V3Cu3B (space group Fd-3m) was studied in PBE, where its cell parameter a equals 11.09 Å.

Within PBE, V5W5Si6 (space group Cm) is found to have a cell parameter a of 13.41 Å, a b of 4.951 Å, a lattice parameter c of 9.467 Å and a β (conventional cell) of 134.8 deg.